DFT results

We ran r2SCAN on ScTaN2 in R-3m (spin polarisation off) and found that its density is 9.74 g/cm3, its cohesive energy per atom is 7.11 eV per atom and its Fermi-level density of states is 0.31 per eV per atom.
We ran r2SCAN+rVV10 on Rb5LiC36F6 in Pm and found that its density is 2.83 g/cm3, its energy relative to competing phases is 36 meV per atom and its cohesive energy per atom is 6.72 eV per atom.
We ran r2SCAN on NaGeO(AsO4) in Pna2_1 and found that its density is 4.12 g/cm3, its energy relative to competing phases is 18 meV per atom and its cohesive energy per atom is 4.44 eV per atom.
We ran PBE on La3Ti4O12 in Im-3 and found that its density is 5.50 g/cm3, its energy relative to competing phases is 23 meV per atom, its cohesive energy per atom is 7.00 eV per atom and its Fermi-level density of states is 0.24 per eV per atom.
When CrV3N4 in P-6m2 is calculated with PBE, the density is 6.41 g/cm3, the energy relative to competing phases is -10 meV per atom, the cohesive energy per atom is 6.18 eV per atom and the Fermi-level density of states is 0.44 per eV per atom.
We ran rev-vdW-DF2 on chlorine nitrate (NO3Cl) in Pc and found that its density is 1.82 g/cm3 and its energy relative to competing phases is 45 meV per atom.
When zinc chromate (ZnCrO4) in Fd-3m is calculated with r2SCAN, the density is 4.27 g/cm3 and the cohesive energy per atom is 4.39 eV per atom.
We ran r2SCAN on Re3Be2Si4 in C2 and found that its density is 10.54 g/cm3, its cohesive energy per atom is 5.83 eV per atom and its Fermi-level density of states is 0.24 per eV per atom.
We ran r2SCAN on La2Ti2O3Se2 in I4/mmm and found that its density is 6.06 g/cm3, its cohesive energy per atom is 6.18 eV per atom and its Fermi-level density of states is 0.202 per eV per atom.
We ran r2SCAN+rVV10 on LiBi3O4I2 in Amm2 and found that its density is 7.68 g/cm3, its energy relative to competing phases is -39 meV per atom and its cohesive energy per atom is 3.69 eV per atom.
When LiGdScAl in F-43m is calculated with r2SCAN, the density is 4.36 g/cm3, the cohesive energy per atom is 3.52 eV per atom and the Fermi-level density of states is 0.735 per eV per atom.
When titanium(III) oxychloride (TiOCl) in Pmmn is calculated with r2SCAN+rVV10, the density is 3.26 g/cm3, the energy relative to competing phases is 4 meV per atom and the cohesive energy per atom is 5.70 eV per atom. Experiment gives TiOCl (Pmmn) a density of 3.14 g/cm³ (FeOCl type, 293 K, pycnometry).